{"compound": "chalcopyrite AgAlS2", "space_group": "I-42d", "system": "electrons", "method": "HSE06 with spin–orbit coupling", "thermopower at 300 K for a doping level of 1e+18 cm⁻³ [uV/K]": -311, "thermopower at 300 K for a doping level of 1e+19 cm⁻³ [uV/K]": -134, "thermopower at 300 K for a doping level of 1e+20 cm⁻³ [uV/K]": -36}